First-principles data

Co2PdFe4 (I4mm) by GGA-PBEsol -> formation energy 0.01 eV/atom
AlIrNiGa (F-43m) by r²SCAN -> formation energy -0.62 eV/atom
α-magnesium sesquicarbide by HSE -> formation energy 0.13 eV/atom; vs measured: formation enthalpy = 79.5 kJ/mol (298 K)
Y2Co2In (P4/mbm) by PET-OMat-S (machine-learned potential) -> formation energy -0.30 eV/atom